Computed values

GGA-PBEsol gives a zinc interstitial (Zn_i) in diamond cubic Si (Fd-3m, #227) (neutral) (remark: from a small supercell, whose images affect the defect strongly) a distance from Zn to Si (the 4 nearest Si) of 2.45 Å, a stretching force constant between Zn and Si (the 4 nearest Si) of 4.0 eV/Å², a distance from Zn to Si (the 5th to 10th nearest Si) of 2.75 Å and a stretching force constant between Zn and Si (the 5th to 10th nearest Si) of 1.5 eV/Å².

GGA-PBEsol predicts that Zn on Ge's site in zinc-blende GeSi (F-43m) (ordered model, charge -2) has a distance from Zn to Si (the 4 nearest Si) of 2.32 Å and a stretching force constant between Zn and Si (the 4 nearest Si) of 6.6 eV/Å².